First-principles data

When the Mn-Pt-Al compound Mn2Pt3Al (P4mm) is calculated with DFT-LDA, the DOS within ~0.2 eV of EF is 0.643 states/eV per atom, the near-EF spin polarization is 18.46 % and the largest local magnetic moment (spin contribution) is 3.363 Bohr magnetons.

When Ga3NBi2 (P4/mmm) is calculated with N12, the DOS within ~0.2 eV of EF is 0.440 states/eV per atom.

When Ti2Ir2Zn (P4/mbm) is calculated with TM, the DOS within ~0.2 eV of EF is 0.746 states/eV per atom.

We ran r²SCAN+SOC on the Zr-Mo-Cu compound Zr6MoCu (Pmmm) and found that its DOS within ~0.2 eV of EF is 1.029 states/eV per atom.

We ran r2SCAN meta-GGA on Al2CoIr2FeZr2 (P-4m2) and found that its DOS within ~0.2 eV of EF is 0.156 states/eV per atom, its near-EF spin polarization is 71.96 % and its largest local magnetic moment (spin contribution) is 1.361 Bohr magnetons.

We ran r2SCAN meta-GGA on tetra-auricupride (CuAu) and found that its DOS within ~0.2 eV of EF is 0.289 states/eV per atom.

When ZnRhSi2 (P4/nmm) is calculated with v2-sregTM, the DOS within ~0.2 eV of EF is 0.300 states/eV per atom.

When Nb2PtSi2 (Immm) is calculated with OFR2, the DOS within ~0.2 eV of EF is 0.353 states/eV per atom.

When Ti3Ta3C4 (titanium tantalum carbide) (P3m1) is calculated with r2SCAN meta-GGA, the DOS within ~0.2 eV of EF is 0.621 states/eV per atom.

We ran DFT (PBEsol) on UCo2Si2 (uranium cobalt silicide) (P4/nmm) and found that its DOS within ~0.2 eV of EF is 1.510 states/eV per atom, its near-EF spin polarization is 39.87 %, its largest local magnetic moment (spin contribution) is 0.303 Bohr magnetons, its G_VRH is 62.92 GPa, its VRH-averaged elastic modulus E is 170.9 GPa and its C11 is 297.2 GPa.

We ran WC on the Cu-Sn compound CuSn3 (Pm-3m) (at the lattice parameters of CuIn3) (remark: doubtful) and found that its DOS within ~0.2 eV of EF is 0.316 states/eV per atom and its average vF is 10.10 10⁵ m/s.

When the Ta-Zn compound Ta2Zn (Fmmm) (+1% axial strain in the [010] direction) is calculated with DFT-LDA, the DOS within ~0.2 eV of EF is 0.813 states/eV per atom and the average vF is 4.448 10⁵ m/s.

We ran LDA+U on the Na-Ni-In compound NaNi2In2 (C2/m) and found that its DOS within ~0.2 eV of EF is 0.566 states/eV per atom.

When the Ta-Ga-Al compound Ta4Ga3Al (Pmm2) (+0.5% axial strain in the [001] direction) is calculated with r²SCAN+SOC, the DOS within ~0.2 eV of EF is 0.210 states/eV per atom.

When TaCu (P4/nmm) is calculated with DFT (PBEsol), the DOS within ~0.2 eV of EF is 0.757 states/eV per atom, the average vF is 4.583 10⁵ m/s, the G_VRH is 43.77 GPa, the VRH-averaged elastic modulus E is 121.9 GPa, the Poisson's ratio (Voigt–Reuss–Hill average) is 0.393 and the longitudinal sound velocity vl (polycrystalline) is 4.226 km/s.

We ran DFT-LDA on the Re-Ir compound Re3Ir (Pm-3m) (+2% (001) biaxial strain) and found that its DOS within ~0.2 eV of EF is 0.743 states/eV per atom and its average vF is 5.465 10⁵ m/s.